Calculated properties

crystal  space group  case  method  remark  highest zone-center phonon frequency [cm-1]
In2Ga2BAs5  I-4m2  +4.5% uniaxial strain along [110], other dimensions held  r²SCAN  without LO-TO splitting  518
monoclinic LuTaS4  No. 15  +1% uniaxial strain parallel to [001]  r²SCAN  without LO-TO splitting  437